Simulation summary

We ran DD-PBE0 on HSE06 geometries on a substitutional Bi impurity at the Sn site (Bi_Sn) in rutile O2Sn (space group P4_2/mnm, tetragonal) (charge 0, spin 1/2, about D2h symmetry, nucleus: Bi with 6 O at 2.16 to 2.18 Å, part of the defect and with the most spin) (remark: the isotropic part lacks core polarization) and found that its isotropic ²⁰⁹Bi hyperfine coupling a is 29934 MHz and its axial ²⁰⁹Bi hyperfine coupling b (A∥ = a + 2b) is -7.60 MHz.